Simulation summary

According to DFT (PBE), the (010) surface of SnGeSTe (Cm) (6.3 Å film) has a surface energy of 0.3 J/m².
According to DFT (PBE), the neutral N vacancy in ZnGeNAs (P3m1, No. 156) (36 atoms per supercell, pure elements as reference) has a formation energy E$_f$ of 0.1 eV.
According to DFT-LDA, the neutral Mo vacancy in WMoS$_3$Se (P3m1, No. 156) (24 atoms per supercell, pure elements as reference) (remark: doubtful: it includes the strain energy of another functional's geometry) has a formation energy E$_f$ of 6.0 eV.
According to PET-OMat-S (machine-learned potential), Zn substituting for Al (next to 3 As and 1 Sb) in Al2AsSb (R3m) (1 in 16) has a substitutional energy of 0.5 eV.
According to PBE+D3, the neutral Se vacancy (site 2 of 2) in gamma-gallium selenide (R3m, No. 160) (selenium-rich, 52 atoms/cell) (remark: doubtful: it includes the strain energy of another functional's geometry) has a formation energy E$_f$ of 2.6 eV.
According to DFT (PBE), the ScAlN$_2$(110) surface (P4/mmm, No. 123) (film 4.3 angstroms in thickness) has a calculated band gap of 1.0 eV.
According to DFT (PBE), the CaCu$_2$ZrSn$_2$(11$\bar{2}$0) surface (R3m, No. 160) (film 9.0 angstroms in thickness) has a mean nearest-neighbour distance of 2.690 Å, a slab thickness between the outermost nuclei of 7.193 Å and a minimum nearest-neighbour distance of 2.603 Å.
According to SevenNet-l3i5 (machine-learned potential), the (101) surface of Ba3In2O6 (I4/mmm) (12.4 Å film) has a surface energy of 0.6 J/m².
According to r2SCAN meta-GGA, the neutral C vacancy (next to 3 Hf and 3 Zr) in Hf$_2$Zr$_2$C$_3$N (R3m, No. 160) (32 atoms per supercell) has a mean outward NN displacement Δr around the defect of 0.071 Å and a largest displacement of a host atom of 0.075 Å.
At the PET-OMat-S (machine-learned potential) level, Al at the Ge position (site 2 of 4) in Ge$_4$Si (C2/m, No. 12) (1 out of 24) shows a substitutional energy of 0.3 eV.
According to PBE+D3(BJ), a sheet of In2SeS (R3m) (2 layers) has a calculated lowest direct bandgap of 1.256 eV.
According to DFT (PBEsol), the (010) surface of orthorhombic CoTe2 (Pnnm) (12.6 Å film) has a density of states within about 0.2 eV of the Fermi energy of 0.545 states/eV per atom.
According to PBE+D3(BJ), the Cd$_2$ZnTe$_3$(100) surface (I$\bar{4}$m2, No. 119) (film 9.1 angstroms in thickness) has an electron affinity of 3.6 eV.
At the DFT (PBEsol) level, a neutral Ba vacancy in Ba2HfNbO6 (P4/mmm) (30-atom cell) shows a density of states within about 0.4 eV of the Fermi energy of 0.091 states/eV per atom.
According to PBE+D3(BJ), Bi$_2$Sb$_2$SeS$_3$Te$_2$ (Pm, No. 6) (remark: doubtful) has an effective mass of electrons of 0.15 m0.
At the DFT (PBEsol) level, a neutral S antisite on the Ni site in nickel(II) sulfide (P$\bar{3}$m1, No. 164) (sulfur-rich, 36 atoms/cell) (remark: doubtful: it includes the strain energy of another functional's geometry) shows a formation energy E$_f$ of 1.7 eV.